Calculated properties

r2SCAN+rVV10 run on chromium(100) (Im-3m) with a palladium ditelluride (0001) (P-3m1) overlayer finished: work per unit area to separate the interface into two free surfaces = 2.05 J/m2, shortest film–substrate distance = 2.65 Å, contact potential = 1.04 eV
a dielectric-dependent hybrid + SOC run on Sr0.5Pb0.5Zr0.25Ti0.75O3/LaSc0.75Al0.25O3 heterostructure grown on KTaO3(001) finished: valence band offset ΔEv (positive if lower in LaSc0.75Al0.25O3) = 0.884 eV, calculated band gap of Sr0.5Pb0.5Zr0.25Ti0.75O3 = 2.647 eV, calculated band gap of LaSc0.75Al0.25O3 = 6.283 eV
r2SCAN+rVV10 with HSE06 band edges run on barium peroxide (001) (I4/mmm)/sodium magnesium fluoride (010) (Pnma) heterojunction finished: valence band offset ΔEv (positive if lower in NaMgF3) = 3.61 eV, conduction band offset ΔEc (positive if lower in NaMgF3) = -2.15 eV
DFT-r2SCAN run on Sc3CoC4 on c-BN(110) finished: interfacial energy γ = 1.89 J/m2
r2SCAN+rVV10 run on Pnma Sb2S3(100) on I-4 ZnAl2Se4(100) finished: work per unit area to separate the interface into two free surfaces = 0.38 J/m2, shortest film–substrate distance = 2.24 Å, interfacial dipole energy = -0.93 eV
r2SCAN+rVV10 with HSE06 band edges run on BST50(110) (I4mm) [perovskite (100)]/germanium(100) (Fd-3m) heterojunction finished: valence band offset ΔEv (positive if lower in Ge) = -3.11 eV, conduction band offset ΔEc (positive if lower in Ge) = -0.48 eV
r2SCAN+rVV10 with HSE06 band edges run on copper aluminum disulfide (110) (I-42d)/zinc sulfide (110) (F-43m) heterojunction (remark: this method missed its lab check) finished: conduction band offset ΔEc (positive if lower in ZnS) = 0.35 eV
r2SCAN+rVV10 run on R-3c Ti2O3(0001) on Fm-3m K2S(111) (remark: this method failed a lab check: work of separation) finished: work per unit area to separate the interface into two free surfaces = 1.59 J/m2
r2SCAN+rVV10 with HSE06 band edges run on P63/mmc LaSeF(10-10) on F-43m ZnSe(110) finished: valence band offset ΔEv (positive if lower in ZnSe) = 0.09 eV, conduction band offset ΔEc (positive if lower in ZnSe) = 0.20 eV
DFT-r2SCAN run on Y3Si5/silicon(110) Schottky junction, with segregated In finished: interfacial energy γ = 1.05 J/m2
DFT-r2SCAN run on amorphous zirconia covered by crystalline Ta3MoC4, with 4.5 O/nm² at the interface (remark: a learned potential made the glass) finished: work function Φ of the detached electrode = 6.710 eV
r2SCAN+rVV10 run on aluminum antimonide (110) (F-43m) with a Pd13Te3(110) (Fd-3m) overlayer finished: shortest film–substrate distance = 2.38 Å, interfacial dipole energy = 0.73 eV